DFT results

crystal, symmetry, case, method, remark, result
aqueous [Cu(NH3)2(OH)(H2O)2]⁺, -, "square pyramidal, doublet", ωB97M-V/SMD//B3LYP-D4 with no outer waters, -, IAO net charge q(Cu) 1.37 e; mean IAO partial charge per coordinated ammonia molecule 0.15 e; partial charge on the hydroxide ligand from intrinsic atomic orbital analysis -0.78 e; average intrinsic atomic orbital (IAO) charge per coordinated water molecule 0.05 e; most positive IAO partial charge among the hydrogen atoms 0.432 e; atomic spin population of copper 0.70
beta-Si3N4, P63/m, "Ti on Si's site next to interstitial H, charge -2, spin 1/2, about Cs symmetry, nucleus: N with 2 Si at 1.62 to 1.67 Å and 1 Ti at 1.98 Å, 1.98 Å from the atom with the most spin, mean of 2 alike", r²SCAN on HSE06 geometries, -, e²Qq/h (¹⁴N) 1.15 MHz; N↑ − N↓ in the atom's Voronoi cell 0.035 electrons
single Ru adatom on the Si-terminated surface of the CsCl-type RuSi(210) slab, -, "unreconstructed surface, lowest-energy termination", RPBE, not checked against measurements; uses lower magnetic states in which it wasn't relaxed; this ideal face wouldn't be stable in equilibrium, effective formation energy with chemical potentials set by the stoichiometric bulk crystal at 300 °C 0.92 eV
cubic titanium nitride (TiN), Fm-3m, "(223) face, off-axis (111) (N termination), non-reconstructed, step termination of lowest PBEsol energy at midpoint μ, min. coordination 3 at N, nitrogen deficiency of 0.33 atoms/period after accounting for bulk and terraces", r²SCAN+rVV10 on rescaled PBEsol geometries, "not checked against measurements; a single point with large forces left, so relaxing it would change the energy", specific surface energy (chemical potentials midway between the pure elements' limits) 3.17 J/m^2
cubic nickel disilicide (NiSi2), Fm-3m, "freestanding NW (wire axis ∥ [110], D = 1.34 nm), 41 atoms/cell, cell formula Ni14Si27", PBEsol on rescaled r²SCAN geometries, not checked against measurements, "energy per atom relative to the bulk crystal at 0 K (excess atoms referenced to Ni metal) 0.376 eV per atom; nominal-area surface energy γ (0 K, excess atoms at the chemical potential of bulk Ni metal) 1.54 J/m^2"
oxygen vacancy (V_O) close to the interface between amorphous HfO2 and amorphous InGa3Zn2O8, -, "0.2 Å into the amorphous HfO2 from interface 1, total charge +1, reaction: H in the O vacancy → the vacancy + H on a nearby anion", HISS, one path at one site in one model; not checked against measurements, energy barrier from the initial state to the transition state 1.19 eV; energy of the transition state relative to the final state 0.70 eV; reaction energy 0.49 eV
intralayer interstitial Cl_i in unsupported monolayer BiOCl, -, -, rev-vdW-DF2, the same atoms are lower as another defect; not checked against measurements, binding energy of the free neutral atom to the sheet (positive if bound) -3.22 eV
"freestanding (100)-oriented ZrO2 thin film 6 cation layers thick, cut from the ferroelectric orthorhombic Pca2_1 phase", -, "polar axis along c, 1×2 supercell, clean surfaces, 2 Gd substituting for Zr in the second cation layer, 1 O vacancy, both per 51 Å² supercell", r²SCAN+rVV10, this method missed its lab check; the doped film is only metastable; the doped film is only metastable with the dopants in the middle, segregation energy relative to the film center (negative if favorable) -0.149 eV per Gd
gas-phase ligand-exchange reaction TiCl4 + SiH(CH3)3 → TiHCl3 + SiCl(CH3)3, -, -, PW6B95-D3(BJ)//ωB97X-D3(BJ), not checked against measurements, ΔH of reaction at 298 K 59.8 kJ/mol
amorphous In2O3, -, "In atom (bonded to 6 O; 2.64 Å from the defect) at interstitial H (charge -1; as a hydroxyl; nearest metals In at 2.6 Å, In at 2.7 Å, In at 2.8 Å, In at 2.9 Å and In at 3.0 Å)", DFT-r2SCAN, "such values missed their lab check, which had only other elements; a learned potential made the glass; metals trap two of the electrons, and in HSE06 such forms are almost never as stable as charge +1; includes a lasting rearrangement of the glass", QCC C_Q for In-115 173 MHz; electric field gradient asymmetry parameter 0.78
Mo(110)/a-SiO2/Mo(110) (+1.8 O/nm²), -, Si atom (bonded to 4 O at 1.61 to 1.68 Å; 4.5 Å into the amorphous SiO2 from the electrode's outer plane) in a stack, r²SCAN ΔSCF, "atoms' shifts narrowly missed their lab check; one small model of the interface; the stack has a lower, rebuilt form; the shift's zero is unsure by a few tenths of an eV; the frozen core made Si's shifts 12% too large in test molecules", "Si 2p BE shift (reference: mean peak position in amorphous SiO2, 3–5.5 Å from the metal) 0.05 eV"
adsorbed CH3C on the (321) surface of molybdenum, -, A = 1.11 nm², optB88-vdW//rev-vdW-DF2, "a forced packing, past saturation", "ΔE_f per adsorbate at 13.5 nm^-2 vs. CH4(g) and H2(g), mean 2.34 eV"